Simulation summary

crystal & system & functional & remark & initial-state ΔBE(O 1s) vs. the O mean in the defect-free film [eV] & initial-state ΔBE(O 1s) vs. the same atom without the defect [eV] \\
\hline
InGaZnO$_4$ (amorphous) & O atom (of a hydroxyl; neighbours Zn at 1.93 Å (which has 4 O), In at 2.13 Å (6 O), Zn at 2.17 Å (5 O); H at 0.979 Å; 0.98 Å from the defect) at interstitial H (charge +1; as a hydroxyl; nearest metals Zn at 2.2 Å, Zn at 2.4 Å, In at 2.5 Å, Ga at 2.7 Å and Ga at 2.8 Å) & r²SCAN & not checked against measurements; a learned potential made the glass; without the cell's charged background, about 0.2 eV higher per unit of positive charge; with the core hole its sign may differ & 0.75 & 0.53 \\